crystal	symmetry	theory	remark	N(E) within ~0.2 eV of E$_{F}$ [states/eV per atom]
HfZr$_{2}$Se$_{6}$	I4/mmm	GGA-PBEsol	doubtful	0.379